First-principles data

1. alpha-SnO [P4/nmm], neutral Sn vacancy, 32-atom cell: vdW-DF-C09 D(E) averaged from about 0.4 eV below to about 0.4 eV above E_F 0.124 states/eV per atom
2. NbRu6Ti5 [I4/mmm]: TPSS D(E) averaged from about 0.4 eV below to about 0.4 eV above E_F 0.480 states/eV per atom
3. InLaPt [P-62m]: SCAN D(E) averaged from about 0.4 eV below to about 0.4 eV above E_F 0.646 states/eV per atom
4. NbS8Ta3 [Pmm2]: optB88-vdW (remark: doubtful) D(E) averaged from about 0.4 eV below to about 0.4 eV above E_F 0.632 states/eV per atom
5. HfN2Zr [P4/mmm]: WC D(E) averaged from about 0.4 eV below to about 0.4 eV above E_F 0.312 states/eV per atom, G_VRH 165.1 GPa, Young's modulus (Voigt–Reuss–Hill average) 413.9 GPa, excess enthalpy over a mechanical mixture of Fm-3m HfN and Fm-3m ZrN 2.104 meV/atom, polycrystalline Poisson's ratio ν (Hill average) 0.254, polycrystalline longitudinal sound velocity 6.878 km/s
6. MnCo6Pt [P4/mmm], Zn substituting for Co (next to 8 Co and 4 Mn), 16.7% Zn: DFT-PBE D(E) averaged from about 0.4 eV below to about 0.4 eV above E_F 1.126 states/eV per atom, spin polarization P close to the Fermi level -44.90 %, total spin magnetic moment of the cell 11.44 μ_B, largest local magnetic moment (spin contribution) 2.902 μ_B
7. Mo2O2S6VW [Cm]: DFT-r2SCAN D(E) averaged from about 0.4 eV below to about 0.4 eV above E_F 0.155 states/eV per atom
8. CGeSi4 [P3m1]: LAK D(E) averaged from about 0.4 eV below to about 0.4 eV above E_F 0.029 states/eV per atom
9. Ge2Ni3PtSi2 [P4mm], Al_{Si} (10-fold site), -1% equibiaxial strain parallel to (001), Al doping level 12.5%: DFT-PBE D(E) averaged from about 0.4 eV below to about 0.4 eV above E_F 0.279 states/eV per atom
10. In [R-3m], neutral In interstitial, 27-atom cell: DFT-r2SCAN (remark: doubtful: the cell, or its vacuum, may be too small for this result) D(E) averaged from about 0.4 eV below to about 0.4 eV above E_F 0.461 states/eV per atom
11. double perovskite Ba2MnMoO6 [Fm-3m], Rb_{Ba}, Rb doping level: 25%: DFT-r2SCAN D(E) averaged from about 0.4 eV below to about 0.4 eV above E_F 0.106 states/eV per atom, total spin magnetic moment of the cell 9 μ_B, largest local magnetic moment (spin contribution) 4.106 μ_B
12. CN2Ti3 [Immm], neutral Va_{Ti} (site 1 of 2), 30 atoms per supercell: DFT-PBEsol D(E) averaged from about 0.4 eV below to about 0.4 eV above E_F 0.267 states/eV per atom
13. Nb2V2CN3 [Imm2]: DFT-PBEsol (remark: doubtful) D(E) averaged from about 0.4 eV below to about 0.4 eV above E_F 0.431 states/eV per atom
14. CoCu [P63/mmc], Fe_{Cu}, 1/18 substitution: DFT-PBEsol D(E) averaged from about 0.4 eV below to about 0.4 eV above E_F 1.007 states/eV per atom, spin polarization P close to the Fermi level -62.65 %, total spin magnetic moment of the cell 29.66 μ_B, largest local magnetic moment (spin contribution) 2.564 μ_B
15. NbSe4Sn [P2/m]: DFT (LDA) D(E) averaged from about 0.4 eV below to about 0.4 eV above E_F 0.425 states/eV per atom
16. PdBi [P63/mmc], As substituting for Bi, 1 in 16: DFT-PBE D(E) averaged from about 0.4 eV below to about 0.4 eV above E_F 0.512 states/eV per atom
17. GaSb [P4/nmm]: DFT-PBE D(E) averaged from about 0.4 eV below to about 0.4 eV above E_F 0.349 states/eV per atom
18. CGe2Pb3 [F222]: DFT-PBEsol D(E) averaged from about 0.4 eV below to about 0.4 eV above E_F 0.278 states/eV per atom
19. delta-NW [P-6m2], O_{N}, +0.8% equibiaxial strain parallel to (0001), O doping level 25%: LAK D(E) averaged from about 0.4 eV below to about 0.4 eV above E_F 0.421 states/eV per atom
20. L11 CuPt [R-3m], neutral O_{i}, 32 atoms per supercell: DFT-PBE D(E) averaged from about 0.4 eV below to about 0.4 eV above E_F 0.591 states/eV per atom
21. FeB-type HfSi: DFT-PBEsol D(E) averaged from about 0.4 eV below to about 0.4 eV above E_F 0.276 states/eV per atom
22. Ir2MoO10W [Cm]: DFT (LDA) D(E) averaged from about 0.4 eV below to about 0.4 eV above E_F 0.291 states/eV per atom, excess enthalpy over a mechanical mixture of Amm2 IrMoO5 and Amm2 IrWO5 -0.830 meV/atom
23. C2NbTi3 [Imm2], Ta_{Ti} (site 2 of 3), Ta doping level: 16.7%: rSCAN D(E) averaged from about 0.4 eV below to about 0.4 eV above E_F 0.606 states/eV per atom
24. GeSi5W3 [Fmm2], neutral Va_{W} (next to 1 Ge and 9 Si), 27 atoms per supercell: DFT (LDA) D(E) averaged from about 0.4 eV below to about 0.4 eV above E_F 0.174 states/eV per atom